Relaxed structures from a DFT study of CH on Se's site in free-standing monolayer GaSe

They can include metastable forms and reference structures, such as a clean host or a free molecule. Learned potentials proposed many of the starting structures, and made any amorphous part.

A slab (CGa72HSe71, charge +2, net moment 3 μB), relaxed in HSE06:
145
Lattice="22.6561 0 0 -11.328 19.6207 0 0 0 21" pbc="T T F"
Se 11.328 2.181 7.848
Se 15.083 2.176 7.849
Se 9.449 5.452 7.847
Se 13.207 5.452 7.847
Se -3.783 8.74 7.849
Se 7.558 8.728 7.847
Se 15.097 8.727 7.847
Se -0.001 8.753 7.817
Se -5.665 11.99 7.848
Se -1.89 11.999 7.844
Se 1.888 12 7.843
Se 5.664 11.991 7.848
Se 9.436 11.982 7.847
Se 13.218 11.981 7.847
Se -3.77 15.255 7.843
Se -0.001 15.261 7.846
Se 3.768 15.255 7.844
Se -5.637 18.514 7.817
Se -1.88 18.527 7.843
Se 1.88 18.528 7.844
Se 5.635 18.515 7.816
Se 0 2.18 7.868
Se 3.79 2.178 7.903
Se 7.572 2.175 7.853
Se 18.862 2.177 7.904
Se -1.895 5.466 7.906
Se 1.892 5.465 7.901
Se 5.686 5.463 7.878
Se 16.969 5.463 7.867
Se 3.781 8.742 7.853
Se 11.328 8.72 7.856
Se -7.538 15.245 7.851
Se 7.537 15.245 7.851
Se 11.327 15.235 7.872
Se -9.431 18.518 7.906
Se 9.428 18.518 7.902
Ga 11.327 0.001 9.006
Ga 1.905 3.282 8.994
Ga 5.711 3.278 8.989
Ga 9.459 3.28 9.011
Ga 13.199 3.279 9.01
Ga 16.94 3.283 8.99
Ga 20.749 3.28 8.982
Ga 11.328 6.545 9.013
Ga 0.001 6.615 8.992
Ga 3.805 6.578 8.989
Ga 7.593 6.564 9.009
Ga 15.066 6.562 9.009
Ga 18.842 6.579 8.99
Ga -1.889 9.832 8.999
Ga 1.884 9.834 9
Ga 5.681 9.822 9.011
Ga 9.444 9.808 9.013
Ga 13.211 9.808 9.013
Ga 16.975 9.82 9.01
Ga 11.327 13.035 9.009
Ga -3.778 13.08 9.006
Ga -0.001 13.087 9.004
Ga 3.776 13.08 9.006
Ga 7.551 13.061 9.01
Ga 15.104 13.059 9.01
Ga -5.644 16.34 8.999
Ga -1.884 16.347 9.004
Ga 1.882 16.348 9.004
Ga 5.643 16.341 8.999
Ga 9.423 16.303 8.99
Ga 13.231 16.302 8.989
Ga -7.489 19.585 8.991
Ga -3.757 19.607 9
Ga 3.757 19.609 8.999
Ga 7.487 19.582 8.992
Ga 11.325 19.6 8.988
Ga 0 6.597 11.448
Ga -7.504 19.593 11.448
Ga 7.502 19.591 11.447
Ga 11.327 0.002 11.463
Ga -0.002 0.274 11.52
Ga -1.653 3.133 11.525
Ga 1.65 3.134 11.516
Ga 5.674 3.277 11.459
Ga 9.45 3.278 11.468
Ga 13.208 3.278 11.468
Ga 16.977 3.282 11.456
Ga 3.786 6.546 11.458
Ga 11.328 6.544 11.472
Ga 18.861 6.547 11.456
Ga 7.588 6.561 11.466
Ga 15.072 6.559 11.465
Ga -1.887 9.825 11.458
Ga 1.883 9.827 11.458
Ga 5.676 9.815 11.468
Ga 9.443 9.809 11.472
Ga 13.213 9.808 11.472
Ga 16.981 9.813 11.468
Ga 11.327 13.041 11.465
Ga -3.778 13.08 11.463
Ga -0.001 13.084 11.462
Ga 3.777 13.08 11.463
Ga 7.554 13.069 11.468
Ga 15.101 13.068 11.468
Ga -5.65 16.345 11.458
Ga -1.886 16.349 11.462
Ga 1.884 16.349 11.462
Ga 5.649 16.346 11.458
Ga 9.441 16.336 11.457
Ga 13.213 16.334 11.457
Ga -3.764 19.609 11.458
Ga 3.764 19.612 11.458
C 0 2.18 12.086
Se 3.715 2.184 12.489
Se 18.938 2.185 12.487
Se -1.864 5.397 12.485
Se 1.86 5.396 12.491
Se -9.475 18.58 12.485
Se 9.473 18.58 12.49
Se 7.542 2.175 12.603
Se 11.328 2.179 12.625
Se 15.114 2.176 12.606
Se 9.443 5.45 12.632
Se 13.213 5.45 12.631
Se 5.669 5.454 12.579
Se 16.985 5.454 12.589
Se -3.768 8.713 12.606
Se -0.002 8.735 12.627
Se 3.766 8.715 12.602
Se 7.553 8.724 12.632
Se 11.328 8.72 12.628
Se 15.102 8.723 12.631
Se -5.664 11.991 12.625
Se -1.89 11.992 12.618
Se 1.888 11.992 12.619
Se 5.662 11.992 12.625
Se 9.437 11.988 12.632
Se 13.217 11.988 12.632
Se -7.554 15.271 12.604
Se -3.776 15.259 12.619
Se -0.001 15.261 12.619
Se 3.775 15.259 12.618
Se 7.553 15.272 12.605
Se 11.327 15.253 12.584
Se -5.653 18.523 12.626
Se -1.887 18.53 12.619
Se 1.886 18.531 12.618
Se 5.651 18.524 12.627
H -0.002 2.18 13.184

A slab (CGa72HSe71, charge +1), relaxed in HSE06:
145
Lattice="22.6561 0 0 -11.328 19.6207 0 0 0 21" pbc="T T F"
Se 0.12 2.115 7.703
Se 18.764 2.112 7.79
Se 3.776 2.188 7.843
Se 1.923 5.455 7.809
Se 5.677 5.455 7.845
Se 16.958 5.474 7.808
Se -1.884 5.592 7.787
Se 0.013 8.739 7.832
Se -1.886 11.994 7.848
Se 1.894 11.999 7.847
Se 3.775 15.257 7.847
Se 11.334 15.253 7.846
Se -9.444 18.533 7.844
Se -5.661 18.533 7.837
Se 1.889 18.533 7.847
Se 5.658 18.517 7.832
Se 9.456 18.503 7.81
Se 7.552 2.183 7.852
Se 11.322 2.184 7.854
Se 15.092 2.185 7.851
Se 9.438 5.454 7.858
Se 13.201 5.457 7.854
Se -3.783 8.734 7.851
Se 3.788 8.728 7.852
Se 7.556 8.724 7.859
Se 11.324 8.726 7.861
Se 15.094 8.735 7.855
Se -5.667 11.999 7.855
Se 5.668 11.991 7.857
Se 9.442 11.99 7.86
Se 13.216 11.996 7.858
Se -7.551 15.265 7.853
Se -3.774 15.263 7.852
Se 0.002 15.263 7.852
Se 7.555 15.252 7.852
Se -1.886 18.533 7.851
Ga -1.87 3.265 8.018
Ga 3.785 -0.001 9.001
Ga 7.549 0 9.004
Ga 11.325 0.001 9.007
Ga 1.941 3.316 9.039
Ga 5.668 3.275 9.004
Ga 9.432 3.274 9.013
Ga 13.192 3.279 9.01
Ga 16.927 3.333 8.99
Ga 7.556 6.547 9.014
Ga 0.112 6.584 8.991
Ga 3.807 6.552 9.001
Ga 11.312 6.551 9.016
Ga 15.064 6.567 9.004
Ga 18.797 6.571 8.99
Ga -1.878 9.824 9
Ga 1.909 9.829 9.002
Ga 5.675 9.816 9.015
Ga 9.437 9.815 9.019
Ga 13.202 9.824 9.016
Ga 16.975 9.832 9.01
Ga -7.556 13.091 9.014
Ga -3.775 13.088 9.007
Ga 0.005 13.085 9.005
Ga 3.782 13.081 9.009
Ga 7.555 13.074 9.015
Ga 11.328 13.08 9.014
Ga 1.889 16.35 9.005
Ga 5.662 16.329 9.002
Ga 9.449 16.324 9.001
Ga -9.439 16.35 9.005
Ga -5.662 16.359 9.004
Ga -1.887 16.354 9.007
Ga 7.574 19.508 8.992
Ga 3.773 19.61 9
Ga 11.318 19.558 9.039
Ga 16.977 3.325 11.443
Ga 18.829 6.531 11.443
Ga 0.087 6.554 11.445
Ga 7.587 19.544 11.446
Ga 3.775 0.005 11.455
Ga 7.545 0.001 11.461
Ga 11.327 0.001 11.463
Ga 0.009 0.258 11.483
Ga 1.672 3.139 11.483
Ga 5.624 3.269 11.46
Ga 9.424 3.272 11.471
Ga 13.207 3.277 11.467
Ga 3.774 6.512 11.461
Ga 7.547 6.542 11.471
Ga 11.313 6.549 11.473
Ga 15.075 6.561 11.464
Ga -5.671 9.82 11.467
Ga -1.875 9.814 11.453
Ga 1.904 9.817 11.46
Ga 5.666 9.808 11.473
Ga 9.436 9.817 11.476
Ga 13.204 9.825 11.473
Ga -7.558 13.099 11.471
Ga -3.774 13.086 11.464
Ga 0.005 13.082 11.463
Ga 3.782 13.08 11.466
Ga 7.559 13.085 11.473
Ga 11.327 13.09 11.471
Ga 5.67 16.339 11.46
Ga -9.456 16.392 11.46
Ga -5.665 16.362 11.462
Ga -1.888 16.355 11.464
Ga 1.892 16.351 11.463
Ga 9.467 16.372 11.461
Ga 3.782 19.613 11.453
C 0.086 2.134 12.216
Ga -1.592 3.103 12.226
Se 18.897 2.153 12.548
Se -1.852 5.454 12.547
Se 3.706 2.188 12.573
Se 7.526 2.182 12.611
Se 11.329 2.182 12.619
Se 15.134 2.187 12.596
Se 1.877 5.386 12.589
Se 5.657 5.444 12.62
Se 9.434 5.451 12.627
Se 13.213 5.454 12.622
Se 16.981 5.461 12.629
Se -3.763 8.696 12.596
Se 0.007 8.713 12.605
Se 3.77 8.7 12.611
Se 7.55 8.72 12.629
Se 11.326 8.725 12.63
Se 15.102 8.727 12.622
Se -5.662 11.994 12.62
Se -1.885 11.983 12.614
Se 1.891 11.989 12.618
Se 5.666 11.993 12.624
Se 9.443 11.998 12.629
Se 13.216 12.001 12.627
Se -7.563 15.287 12.611
Se -3.777 15.264 12.616
Se 0.004 15.262 12.615
Se 3.782 15.264 12.618
Se 7.569 15.282 12.611
Se 11.333 15.275 12.62
Se -5.669 18.538 12.617
Se -1.887 18.536 12.616
Se 1.899 18.538 12.613
Se 5.677 18.534 12.605
Se -9.478 18.593 12.572
Se 9.493 18.578 12.589
H 0.272 2.026 13.297

A slab (CGa72HSe71, charge -1), relaxed in r2SCAN+rVV10:
145
Lattice="22.5035 0 0 -11.2517 19.4886 0 0 0 21" pbc="T T F"
Se 0.001 2.166 7.745
Se 3.742 2.167 7.839
Se 18.762 2.167 7.841
Se -1.872 5.405 7.84
Se 1.872 5.405 7.841
Se 0 8.664 7.849
Se -9.382 18.413 7.841
Se -5.624 18.405 7.849
Se 5.625 18.405 7.849
Se 9.382 18.413 7.84
Se 7.497 2.167 7.866
Se 11.252 2.167 7.869
Se 15.008 2.167 7.866
Se 5.622 5.411 7.859
Se 9.375 5.413 7.87
Se 13.129 5.413 7.87
Se 16.882 5.411 7.859
Se -3.749 8.657 7.866
Se 3.75 8.657 7.865
Se 7.5 8.661 7.87
Se 11.252 8.662 7.872
Se 15.004 8.661 7.87
Se -5.627 11.909 7.869
Se -1.876 11.91 7.862
Se 1.876 11.91 7.862
Se 5.628 11.909 7.869
Se 9.377 11.912 7.87
Se 13.127 11.912 7.87
Se -7.504 15.161 7.865
Se -3.75 15.157 7.862
Se 0 15.158 7.864
Se 3.751 15.157 7.862
Se 7.505 15.162 7.866
Se 11.252 15.163 7.859
Se -1.874 18.406 7.862
Se 1.875 18.406 7.862
Ga -0.001 0.048 9.027
Ga 3.74 0.008 9.007
Ga 11.252 -0.001 9.022
Ga 15.012 -0.002 9.018
Ga 18.765 0.007 9.007
Ga -1.833 3.224 9.027
Ga 1.835 3.224 9.027
Ga 5.597 3.238 9.016
Ga 9.369 3.243 9.026
Ga 13.135 3.243 9.026
Ga 16.907 3.239 9.016
Ga -3.727 6.476 9.016
Ga 0 6.483 9.007
Ga 3.728 6.476 9.016
Ga 7.489 6.489 9.024
Ga 11.252 6.493 9.028
Ga 15.016 6.489 9.024
Ga -5.617 9.74 9.026
Ga -1.868 9.737 9.017
Ga 1.869 9.737 9.017
Ga 5.618 9.74 9.026
Ga 9.374 9.746 9.028
Ga 13.131 9.746 9.028
Ga -7.5 13.002 9.026
Ga -3.749 12.993 9.022
Ga 0 12.99 9.021
Ga 3.75 12.993 9.022
Ga 7.501 13.002 9.026
Ga 11.252 13.008 9.024
Ga -5.628 16.249 9.017
Ga -1.877 16.242 9.021
Ga 1.878 16.242 9.021
Ga 5.629 16.25 9.018
Ga -9.382 16.27 9.016
Ga 9.383 16.271 9.016
Ga -3.759 19.487 9.018
Ga 3.729 0.014 11.441
Ga 7.487 0 11.449
Ga 15.017 0 11.449
Ga 18.776 0.013 11.442
Ga 5.559 3.235 11.447
Ga 16.946 3.235 11.448
Ga -3.705 6.445 11.448
Ga 3.706 6.445 11.447
Ga 0 6.471 11.441
Ga -1.867 9.732 11.449
Ga 1.868 9.732 11.449
Ga -9.398 16.305 11.448
Ga -5.633 16.253 11.449
Ga 5.633 16.253 11.449
Ga 9.399 16.306 11.448
Ga 11.252 -0.001 11.454
Ga -0.001 0.306 11.46
Ga -1.61 3.095 11.46
Ga 1.611 3.094 11.46
Ga 9.36 3.242 11.457
Ga 13.144 3.242 11.457
Ga 7.483 6.485 11.455
Ga 11.252 6.491 11.459
Ga 15.022 6.485 11.455
Ga -5.612 9.733 11.457
Ga 5.612 9.733 11.457
Ga 9.372 9.747 11.459
Ga 13.132 9.747 11.459
Ga -7.503 13.01 11.457
Ga -3.749 12.993 11.453
Ga 0 12.989 11.452
Ga 3.75 12.993 11.453
Ga 7.504 13.01 11.457
Ga 11.252 13.015 11.455
Ga -1.878 16.243 11.453
Ga 1.879 16.243 11.453
C 0 2.165 12.159
Se 3.674 2.17 12.576
Se 7.472 2.167 12.6
Se 11.252 2.166 12.61
Se 15.033 2.167 12.6
Se 18.831 2.17 12.575
Se -1.84 5.344 12.575
Se 1.841 5.344 12.574
Se 5.609 5.403 12.607
Se 9.37 5.411 12.613
Se 13.134 5.411 12.613
Se 16.896 5.403 12.608
Se -3.736 8.635 12.6
Se 0 8.65 12.605
Se 3.737 8.635 12.6
Se 7.496 8.657 12.612
Se 11.252 8.662 12.614
Se 15.008 8.657 12.613
Se -5.625 11.91 12.61
Se -1.875 11.905 12.608
Se 1.876 11.905 12.608
Se 5.626 11.91 12.61
Se 9.378 11.917 12.613
Se 13.126 11.917 12.613
Se -7.516 15.183 12.6
Se -3.755 15.16 12.608
Se 0.001 15.158 12.608
Se 3.756 15.16 12.608
Se 7.518 15.183 12.6
Se 11.252 15.179 12.608
Se -5.636 18.412 12.605
Se -1.879 18.409 12.608
Se 1.88 18.409 12.608
Se 5.637 18.412 12.605
Se -9.419 18.471 12.574
Se 9.42 18.471 12.576
H 0 2.165 13.255

A slab (CGa72HSe71, charge -1), relaxed in HSE06:
145
Lattice="22.6561 0 0 -11.328 19.6207 0 0 0 21" pbc="T T F"
Se 0.001 2.181 7.735
Se 3.767 2.182 7.836
Se 18.889 2.181 7.832
Se -1.884 5.442 7.833
Se 1.885 5.442 7.837
Se 0.001 8.723 7.843
Se -9.446 18.539 7.835
Se -5.663 18.531 7.844
Se 5.662 18.53 7.841
Se 9.446 18.538 7.832
Se 7.547 2.182 7.861
Se 11.328 2.182 7.864
Se 15.109 2.182 7.859
Se 5.66 5.448 7.856
Se 16.996 5.448 7.853
Se 9.439 5.45 7.867
Se 13.218 5.45 7.866
Se -3.775 8.716 7.859
Se 3.775 8.716 7.86
Se 7.551 8.719 7.867
Se 11.328 8.72 7.87
Se 15.105 8.719 7.866
Se -5.665 11.99 7.863
Se -1.888 11.991 7.855
Se 1.889 11.991 7.855
Se 5.666 11.989 7.863
Se 9.441 11.992 7.866
Se 13.216 11.992 7.866
Se -7.555 15.264 7.859
Se -3.776 15.26 7.855
Se 0 15.261 7.856
Se 3.776 15.26 7.854
Se 7.556 15.264 7.859
Se 11.329 15.265 7.853
Se -1.888 18.532 7.856
Se 1.887 18.532 7.854
Ga 3.764 0.008 8.995
Ga 7.543 -0.002 9.005
Ga 11.328 -0.001 9.009
Ga 15.113 -0.002 9.003
Ga 18.892 0.007 8.992
Ga -0.001 0.051 9.014
Ga -1.844 3.246 9.014
Ga 1.845 3.245 9.017
Ga 5.635 3.26 9.006
Ga 9.432 3.265 9.016
Ga 13.224 3.265 9.014
Ga 17.022 3.26 9.002
Ga -3.752 6.52 9.002
Ga 0 6.527 8.995
Ga 3.753 6.521 9.006
Ga 7.539 6.533 9.015
Ga 11.328 6.537 9.019
Ga 15.118 6.533 9.013
Ga -5.655 9.806 9.014
Ga -1.881 9.804 9.003
Ga 1.882 9.804 9.005
Ga 5.656 9.806 9.015
Ga 9.437 9.812 9.019
Ga 13.22 9.812 9.018
Ga -7.551 13.09 9.014
Ga -3.774 13.082 9.008
Ga 0 13.078 9.006
Ga 3.775 13.081 9.009
Ga 7.552 13.09 9.014
Ga 11.328 13.096 9.013
Ga -9.445 16.382 9.003
Ga -5.667 16.36 9.004
Ga -1.89 16.352 9.007
Ga 1.89 16.352 9.006
Ga 5.667 16.36 9.003
Ga 9.446 16.382 9.002
Ga 3.753 0.015 11.455
Ga 7.537 0 11.462
Ga 11.328 -0.001 11.465
Ga 15.119 0 11.459
Ga 18.904 0.012 11.452
Ga -0.003 0.313 11.473
Ga -1.616 3.112 11.473
Ga 1.616 3.114 11.475
Ga 5.596 3.256 11.462
Ga 9.424 3.264 11.472
Ga 13.234 3.264 11.47
Ga 17.061 3.256 11.457
Ga -3.729 6.488 11.458
Ga 0.001 6.513 11.454
Ga 3.729 6.489 11.462
Ga 7.533 6.529 11.471
Ga 11.329 6.535 11.474
Ga 15.124 6.529 11.468
Ga -5.649 9.799 11.469
Ga -1.88 9.798 11.46
Ga 1.881 9.798 11.461
Ga 5.65 9.8 11.471
Ga 9.436 9.813 11.474
Ga 13.221 9.813 11.474
Ga -7.554 13.099 11.47
Ga -3.775 13.081 11.464
Ga 0 13.077 11.463
Ga 3.775 13.081 11.464
Ga 7.555 13.098 11.47
Ga 11.328 13.103 11.469
Ga -9.461 16.417 11.459
Ga -5.671 16.364 11.461
Ga -1.891 16.353 11.463
Ga 1.892 16.353 11.462
Ga 5.671 16.363 11.459
Ga 9.462 16.417 11.458
C -0.001 2.18 12.17
Se 3.698 2.185 12.582
Se 7.522 2.181 12.607
Se 11.329 2.18 12.616
Se 15.135 2.181 12.604
Se 18.959 2.183 12.578
Se -1.852 5.38 12.579
Se 1.852 5.381 12.582
Se 5.645 5.439 12.615
Se 9.434 5.447 12.621
Se 13.224 5.447 12.619
Se 17.012 5.439 12.611
Se -3.761 8.694 12.604
Se 0 8.709 12.61
Se 3.762 8.695 12.607
Se 7.546 8.716 12.62
Se 11.329 8.721 12.623
Se 15.111 8.716 12.619
Se -5.663 11.991 12.614
Se -1.888 11.986 12.612
Se 1.888 11.986 12.612
Se 5.664 11.991 12.615
Se 9.441 11.999 12.62
Se 13.215 11.998 12.619
Se -7.567 15.286 12.606
Se -3.78 15.263 12.612
Se 0 15.261 12.611
Se 3.781 15.263 12.612
Se 7.568 15.287 12.604
Se 11.328 15.283 12.611
Se -5.674 18.537 12.61
Se -1.892 18.533 12.613
Se 1.893 18.533 12.612
Se 5.674 18.537 12.608
Se -9.483 18.596 12.578
Se 9.482 18.595 12.58
H 0 2.178 13.265

A slab (CGa72HSe71, charge -2, net moment 1 μB), relaxed in r2SCAN+rVV10:
145
Lattice="22.5035 0 0 -11.2517 19.4886 0 0 0 21" pbc="T T F"
Se -0.003 2.163 7.747
Se 3.737 2.167 7.843
Se 18.759 2.166 7.836
Se -1.872 5.404 7.839
Se 1.87 5.401 7.84
Se -9.383 18.413 7.838
Se 9.381 18.411 7.839
Se 7.493 2.166 7.87
Se 11.25 2.166 7.87
Se 15.005 2.167 7.87
Se 5.621 5.41 7.858
Se 9.373 5.412 7.873
Se 13.127 5.412 7.871
Se 16.881 5.408 7.861
Se -3.752 8.654 7.868
Se -0.002 8.659 7.85
Se 3.748 8.654 7.871
Se 7.499 8.659 7.873
Se 11.25 8.661 7.878
Se 15.002 8.659 7.872
Se -5.63 11.907 7.871
Se -1.878 11.907 7.862
Se 1.875 11.908 7.863
Se 5.626 11.907 7.87
Se 9.375 11.911 7.872
Se 13.124 11.911 7.872
Se -7.509 15.16 7.869
Se -3.755 15.156 7.862
Se -0.002 15.156 7.865
Se 3.75 15.156 7.863
Se 7.504 15.159 7.869
Se 11.249 15.163 7.861
Se -5.628 18.406 7.85
Se -1.877 18.406 7.863
Se 1.874 18.406 7.862
Se 5.627 18.406 7.854
Ga -0.001 0.043 9.026
Ga 3.736 0.006 9.007
Ga 11.251 -0.002 9.022
Ga 18.768 0.009 9.008
Ga -1.84 3.224 9.024
Ga 1.83 3.223 9.03
Ga 5.594 3.24 9.017
Ga 9.367 3.243 9.029
Ga 13.131 3.244 9.03
Ga 16.906 3.236 9.018
Ga -3.729 6.473 9.017
Ga -0.001 6.48 9.007
Ga 3.727 6.471 9.017
Ga 7.486 6.487 9.025
Ga 11.251 6.491 9.031
Ga 15.014 6.487 9.024
Ga -5.621 9.739 9.029
Ga -1.871 9.735 9.018
Ga 1.867 9.736 9.019
Ga 5.618 9.739 9.029
Ga 9.371 9.746 9.031
Ga 13.13 9.746 9.031
Ga -7.503 12.999 9.03
Ga -3.752 12.991 9.022
Ga -0.002 12.988 9.021
Ga 3.749 12.992 9.022
Ga 7.499 12.999 9.03
Ga 11.25 13.007 9.025
Ga -5.632 16.249 9.018
Ga -1.88 16.241 9.021
Ga 1.876 16.241 9.02
Ga 5.627 16.248 9.019
Ga -9.385 16.271 9.018
Ga 9.38 16.27 9.018
Ga -3.761 19.485 9.019
Ga 3.758 19.486 9.018
Ga 3.727 0.012 11.444
Ga 18.779 0.015 11.445
Ga 0 6.469 11.443
Ga 7.485 0 11.453
Ga 11.251 -0.001 11.457
Ga 15.016 -0.001 11.452
Ga -0.004 0.305 11.459
Ga -1.615 3.091 11.458
Ga 1.605 3.095 11.462
Ga 5.555 3.235 11.451
Ga 9.358 3.24 11.463
Ga 13.141 3.241 11.464
Ga 16.945 3.232 11.451
Ga -3.704 6.441 11.451
Ga 3.704 6.441 11.451
Ga 7.48 6.484 11.46
Ga 11.251 6.491 11.465
Ga 15.019 6.484 11.458
Ga -5.613 9.731 11.463
Ga -1.87 9.729 11.452
Ga 1.867 9.73 11.452
Ga 5.61 9.732 11.463
Ga 9.371 9.746 11.465
Ga 13.13 9.746 11.465
Ga -7.506 13.009 11.464
Ga -3.752 12.991 11.456
Ga -0.001 12.986 11.455
Ga 3.749 12.992 11.457
Ga 7.502 13.009 11.464
Ga 11.25 13.013 11.459
Ga -1.881 16.242 11.455
Ga 1.877 16.242 11.455
Ga -9.401 16.308 11.451
Ga -5.636 16.253 11.452
Ga 5.633 16.253 11.453
Ga 9.395 16.305 11.452
C -0.005 2.164 12.155
Se 3.668 2.17 12.576
Se 7.467 2.166 12.603
Se 11.249 2.164 12.614
Se 15.032 2.165 12.603
Se 18.833 2.17 12.582
Se -1.838 5.338 12.576
Se 1.839 5.341 12.578
Se 5.606 5.402 12.613
Se 9.368 5.41 12.616
Se 13.133 5.409 12.618
Se 16.896 5.401 12.608
Se -3.736 8.631 12.603
Se -0.002 8.647 12.607
Se 3.734 8.631 12.602
Se 7.494 8.656 12.617
Se 11.251 8.661 12.62
Se 15.007 8.655 12.617
Se -5.627 11.908 12.614
Se -1.878 11.902 12.61
Se 1.875 11.903 12.611
Se 5.624 11.908 12.615
Se 9.376 11.917 12.618
Se 13.124 11.917 12.617
Se -7.52 15.185 12.603
Se -3.758 15.159 12.61
Se -0.002 15.156 12.61
Se 3.754 15.16 12.611
Se 7.516 15.184 12.605
Se 11.25 15.18 12.609
Se -5.639 18.411 12.608
Se -1.881 18.408 12.61
Se 1.879 18.408 12.611
Se 5.639 18.413 12.605
Se -9.423 18.474 12.578
Se 9.421 18.472 12.58
H -0.004 2.164 13.253

A slab (CGa72HSe71, charge +2, net moment 1 μB), relaxed in HSE06:
145
Lattice="22.6561 0 0 -11.328 19.6207 0 0 0 21" pbc="T T F"
Se 0.117 2.112 7.691
Se 18.761 2.106 7.784
Se 1.919 5.458 7.807
Se 5.677 5.462 7.838
Se 9.445 5.459 7.85
Se 16.962 5.469 7.811
Se -1.884 5.592 7.783
Se 0.014 8.732 7.834
Se -5.666 11.983 7.849
Se -1.879 11.981 7.842
Se 1.897 11.992 7.846
Se 0.017 15.25 7.847
Se 11.329 15.245 7.841
Se 3.78 15.253 7.847
Se 1.904 18.527 7.842
Se 5.662 18.513 7.835
Se 9.451 18.499 7.81
Se 3.765 2.199 7.865
Se 7.56 2.199 7.899
Se 11.338 2.187 7.85
Se 15.101 2.182 7.854
Se 13.208 5.456 7.854
Se -3.78 8.725 7.854
Se 3.788 8.724 7.851
Se 7.559 8.72 7.86
Se 11.328 8.722 7.862
Se 15.097 8.728 7.855
Se 5.67 11.987 7.859
Se 9.445 11.986 7.862
Se 13.215 11.986 7.854
Se -7.563 15.244 7.867
Se -3.764 15.239 7.878
Se 7.557 15.249 7.853
Se -9.462 18.525 7.858
Se -5.667 18.525 7.945
Se -1.863 18.524 7.903
Ga -1.877 3.264 8.001
Ga 3.733 0.018 8.997
Ga 7.58 0.013 8.988
Ga 11.377 0.016 9.011
Ga 1.904 3.332 9.042
Ga 5.654 3.306 9.006
Ga 9.474 3.3 9.017
Ga 13.212 3.284 9.014
Ga 16.935 3.331 8.997
Ga 7.562 6.548 9.015
Ga 0.104 6.58 8.996
Ga 3.801 6.554 9.003
Ga 11.323 6.551 9.018
Ga 15.072 6.562 9.009
Ga 18.799 6.563 8.996
Ga -1.876 9.81 9.004
Ga 1.909 9.823 9.004
Ga 5.675 9.813 9.016
Ga 9.442 9.811 9.02
Ga 13.207 9.815 9.019
Ga 16.978 9.815 9.014
Ga -3.77 13.039 9.011
Ga 0.011 13.067 9.007
Ga 3.784 13.076 9.011
Ga 7.557 13.07 9.017
Ga 11.329 13.071 9.016
Ga 15.098 13.053 9.018
Ga -5.668 16.298 9
Ga -1.86 16.317 9.008
Ga 1.903 16.345 9.008
Ga 5.665 16.326 9.005
Ga 9.446 16.32 9.005
Ga 13.196 16.334 9.009
Ga 7.572 19.51 8.997
Ga 3.785 19.61 9.005
Ga 11.289 19.57 9.044
Ga 3.725 0.022 11.466
Ga 7.577 0.015 11.485
Ga 11.379 0.017 11.467
Ga -0.02 0.267 11.49
Ga 1.642 3.156 11.488
Ga 5.612 3.3 11.463
Ga 9.468 3.298 11.474
Ga 13.227 3.282 11.473
Ga 16.983 3.324 11.452
Ga 3.77 6.515 11.463
Ga 7.554 6.544 11.473
Ga 11.324 6.549 11.477
Ga 18.829 6.525 11.451
Ga 0.079 6.551 11.452
Ga 15.082 6.556 11.47
Ga -1.874 9.8 11.458
Ga 1.904 9.811 11.463
Ga 5.667 9.804 11.475
Ga 9.44 9.812 11.478
Ga 13.209 9.815 11.477
Ga 16.987 9.803 11.473
Ga -3.769 13.037 11.467
Ga 0.011 13.064 11.465
Ga 3.785 13.075 11.469
Ga 7.56 13.081 11.476
Ga 11.329 13.081 11.475
Ga 15.096 13.06 11.475
Ga -5.671 16.3 11.474
Ga -1.86 16.317 11.468
Ga 1.906 16.346 11.466
Ga 5.673 16.335 11.464
Ga 9.464 16.367 11.465
Ga 13.18 16.373 11.464
Ga 7.585 19.546 11.453
Ga 3.795 19.613 11.459
C 0.073 2.137 12.23
Ga -1.606 3.107 12.257
Se -5.673 18.528 12.516
Se 18.89 2.146 12.571
Se 3.699 2.199 12.558
Se 7.536 2.199 12.571
Se 11.344 2.185 12.632
Se 15.14 2.183 12.605
Se 1.875 5.388 12.598
Se -1.855 5.459 12.57
Se 5.658 5.453 12.632
Se 9.44 5.456 12.64
Se 13.218 5.453 12.631
Se 16.982 5.457 12.64
Se -3.761 8.69 12.605
Se 0.01 8.708 12.611
Se 3.77 8.697 12.615
Se 7.553 8.716 12.631
Se 11.329 8.721 12.634
Se 15.104 8.721 12.63
Se -5.661 11.979 12.633
Se -1.878 11.97 12.625
Se 1.895 11.983 12.623
Se 5.668 11.988 12.625
Se 9.445 11.993 12.631
Se 13.214 11.991 12.638
Se -3.766 15.239 12.596
Se 0.018 15.249 12.625
Se -7.574 15.266 12.605
Se 3.786 15.258 12.624
Se 7.571 15.278 12.616
Se 11.328 15.266 12.633
Se -1.864 18.526 12.571
Se 1.913 18.53 12.627
Se 5.681 18.528 12.612
Se -9.496 18.583 12.567
Se 9.49 18.573 12.598
H 0.267 2.026 13.309
